First-principles data

* MgZn<sub>2</sub>F<sub>6</sub> in P-31m, no. 162: r2SCAN meta-GGA basal-plane hole effective mass 2.6 m0, c-axis hole mass m<sub>h</sub>,c 6.0 m0